We ran HSE06 (partly with r2SCAN force constants) + T-matrix and Boltzmann transport on an Ir substitutional on C (Ir_C) in 4H-silicon carbide (P6₃mc) (4H polytype, quasi-cubic (k) C site, charge -1, Ir relaxed off the site, no free-carrier scattering, averaged over directions) (remark: the same calculation in r2SCAN missed its lab check on dopants that give free carriers; the defect's scattering is probably a little low; from a small supercell, whose images affect the defect strongly) and found that its lattice thermal conductivity at 300 K (1e17 defects/cm³) is 462 W/(m K), its lattice thermal conductivity at 300 K (1e18 defects/cm³) is 415 W/(m K), its lattice thermal conductivity at 300 K (1e19 defects/cm³) is 288 W/(m K) and its lattice thermal conductivity at 300 K (1e20 defects/cm³) is 115 W/(m K).
When a P substitutional on N (P_N) in β-silicon nitride (6h N site, charge -2, P relaxed off the site, no free-carrier scattering, 1e20 defects/cm³, averaged over directions) is calculated with HSE06 (partly with r2SCAN force constants) + T-matrix and Boltzmann transport (remark: the same calculation in r2SCAN missed its lab check on dopants that give free carriers; this method makes the pure crystal's conductivity far too high), the lattice thermal conductivity at 300 K (with only the defect's mass change) is 165 W/(m K).
When a Si interstitial defect (Siᵢ) in alpha-gallium oxide (charge +4, no free-carrier scattering, 1e20 defects/cm³, averaged over directions) is calculated with HSE06 (partly with r2SCAN force constants) + T-matrix and Boltzmann transport (remark: the same calculation in r2SCAN missed its lab check on dopants that give free carriers; the defect's scattering is probably a little low), the lattice thermal conductivity at 300 K (free paths limited by boundaries to 20 nm) is 4.52 W/(m K), the lattice thermal conductivity at 300 K (free paths limited by boundaries to 100 nm) is 6.27 W/(m K) and the lattice thermal conductivity at 300 K (free paths limited by boundaries to 1000 nm) is 8.81 W/(m K).
When a Zn interstitial defect (Znᵢ) in α-gallium nitride (neutral, 1e20 defects/cm³) is calculated with r2SCAN + T-matrix and Boltzmann transport (remark: this method missed its lab check), the lattice thermal conductivity at 300 K (perpendicular to c) is 103 W/(m K) and the lattice thermal conductivity at 300 K (along c) is 93.0 W/(m K).
When Gd on Ga's site in ZnInGaO4 (R3m) (ordered model, neutral, 1e20 defects/cm³, averaged over directions) is calculated with PBEsol (partly with r2SCAN force constants) + T-matrix and Boltzmann transport (remark: the same calculation in r2SCAN missed its lab check; the real, disordered material conducts heat much less well), the lattice thermal conductivity at 300 K (with only the defect's mass change) is 20.7 W/(m K) and the lattice thermal conductivity at 300 K (with only the defect's force-constant change) is 20.6 W/(m K).
When I on Si's site in diamond cubic Si (Fd-3m) (charge +2, 1 unpaired electron, no free-carrier scattering) is calculated with r2SCAN + T-matrix and Boltzmann transport (remark: this method missed its lab check on dopants that give free carriers; leaves out scattering by the defect's spin or reorientation), the lattice thermal conductivity at 300 K (1e17 defects/cm³) is 163 W/(m K), the lattice thermal conductivity at 300 K (1e18 defects/cm³) is 154 W/(m K), the lattice thermal conductivity at 300 K (1e19 defects/cm³) is 117 W/(m K) and the lattice thermal conductivity at 300 K (1e20 defects/cm³) is 55.1 W/(m K).
We ran r2SCAN + T-matrix and Boltzmann transport on a Ti substitutional on Ga (Ti_Ga) in zinc blende gallium arsenide (neutral, 1 unpaired electron, 1e20 defects/cm³) (remark: this method missed its lab check; leaves out scattering by the defect's spin or reorientation) and found that its lattice thermal conductivity at 300 K (free paths limited by boundaries to 20 nm) is 6.03 W/(m K), its lattice thermal conductivity at 300 K (free paths limited by boundaries to 100 nm) is 11.9 W/(m K) and its lattice thermal conductivity at 300 K (free paths limited by boundaries to 1000 nm) is 19.9 W/(m K).
When a Mo substitutional on In (Mo_In) in hexagonal indium nitride (charge +3, no free-carrier scattering, 1e20 defects/cm³) is calculated with PBEsol (partly with r2SCAN force constants) + T-matrix and Boltzmann transport (remark: the same calculation in r2SCAN missed its lab check on dopants that give free carriers; the defect's scattering is probably a little low; the change in the bonds probably reaches beyond the atoms calculated; from a small supercell, whose images affect the defect strongly; the host's gap nearly or wholly closes in this functional), the lattice thermal conductivity at 300 K (perpendicular to c) is 50.1 W/(m K) and the lattice thermal conductivity at 300 K (along c) is 50.7 W/(m K).
We ran PBEsol (partly with r2SCAN force constants) + T-matrix and Boltzmann transport on a substitutional Be atom (Be_C) in cubic diamond (carbon) (charge +1, 3 unpaired electrons, no free-carrier scattering, 1e20 defects/cm³) (remark: the same calculation in r2SCAN missed its lab check on dopants that give free carriers; leaves out scattering by the defect's spin or reorientation; from a small supercell, whose images affect the defect strongly) and found that its lattice thermal conductivity at 300 K (with only the defect's mass change) is 2160 W/(m K) and its lattice thermal conductivity at 300 K (with only the defect's force-constant change) is 851 W/(m K).
When a B substitutional on In (B_In) in cubic indium oxide (C2-symmetric In site, charge +2, B relaxed off the site, no free-carrier scattering) is calculated with HSE06 (partly with r2SCAN force constants) + T-matrix and Boltzmann transport (remark: the same calculation in r2SCAN missed its lab check on dopants that give free carriers; the defect's scattering is probably a little low), the lattice thermal conductivity at 300 K (1e17 defects/cm³) is 12.7 W/(m K), the lattice thermal conductivity at 300 K (1e18 defects/cm³) is 12.7 W/(m K), the lattice thermal conductivity at 300 K (1e19 defects/cm³) is 12.2 W/(m K) and the lattice thermal conductivity at 300 K (1e20 defects/cm³) is 9.40 W/(m K).
We ran HSE06 (partly with r2SCAN force constants) + T-matrix and Boltzmann transport on a Cr substitutional on Al (Cr_Al) in B3 aluminum arsenide (charge -1, 4 unpaired electrons, no free-carrier scattering, 1e20 defects/cm³) (remark: the same calculation in r2SCAN missed its lab check on dopants that give free carriers; the defect's scattering is probably a little low; leaves out scattering by the defect's spin or reorientation; from a small supercell, whose images affect the defect strongly; the force constants are rough) and found that its lattice thermal conductivity at 300 K (free paths limited by boundaries to 20 nm) is 6.46 W/(m K), its lattice thermal conductivity at 300 K (free paths limited by boundaries to 100 nm) is 11.9 W/(m K) and its lattice thermal conductivity at 300 K (free paths limited by boundaries to 1000 nm) is 16.9 W/(m K).
When a Ge substitutional on Zn (Ge_Zn) in zinc blende ZnTe (neutral, 1e20 defects/cm³) is calculated with PBEsol (partly with r2SCAN force constants) + T-matrix and Boltzmann transport (remark: the same calculation in r2SCAN missed its lab check; from a small supercell, whose images affect the defect strongly), the lattice thermal conductivity at 300 K (free paths limited by boundaries to 20 nm) is 2.24 W/(m K), the lattice thermal conductivity at 300 K (free paths limited by boundaries to 100 nm) is 3.84 W/(m K) and the lattice thermal conductivity at 300 K (free paths limited by boundaries to 1000 nm) is 5.61 W/(m K).
When a Cu interstitial defect (Cuᵢ) in cassiterite (tin dioxide) (charge +2, 1 unpaired electron, no free-carrier scattering, 1e20 defects/cm³, averaged over directions) is calculated with PBEsol (partly with r2SCAN force constants) + T-matrix and Boltzmann transport (remark: the same calculation in r2SCAN missed its lab check on dopants that give free carriers; the defect's scattering is probably a little low; leaves out scattering by the defect's spin or reorientation), the lattice thermal conductivity at 300 K (free paths limited by boundaries to 20 nm) is 8.36 W/(m K), the lattice thermal conductivity at 300 K (free paths limited by boundaries to 100 nm) is 13.4 W/(m K) and the lattice thermal conductivity at 300 K (free paths limited by boundaries to 1000 nm) is 19.1 W/(m K).
We ran HSE06 (partly with r2SCAN force constants) + T-matrix and Boltzmann transport on La on Be's site in wurtzite BeO (P63mc) (charge +1, no free-carrier scattering, 1e20 defects/cm³, averaged over directions) (remark: the same calculation in r2SCAN missed its lab check on dopants that give free carriers; the defect's scattering is probably a little low) and found that its lattice thermal conductivity at 300 K (free paths limited by boundaries to 20 nm) is 39.8 W/(m K), its lattice thermal conductivity at 300 K (free paths limited by boundaries to 100 nm) is 76.5 W/(m K) and its lattice thermal conductivity at 300 K (free paths limited by boundaries to 1000 nm) is 104 W/(m K).
We ran r2SCAN + T-matrix and Boltzmann transport on a Ni interstitial defect (Niᵢ) in ZB indium phosphide (charge +1, 1 unpaired electron, no free-carrier scattering, 1e20 defects/cm³) (remark: this method missed its lab check on dopants that give free carriers; the defect's scattering is probably a little low; leaves out scattering by the defect's spin or reorientation) and found that its lattice thermal conductivity at 300 K (free paths limited by boundaries to 20 nm) is 3.70 W/(m K), its lattice thermal conductivity at 300 K (free paths limited by boundaries to 100 nm) is 7.80 W/(m K) and its lattice thermal conductivity at 300 K (free paths limited by boundaries to 1000 nm) is 15.0 W/(m K).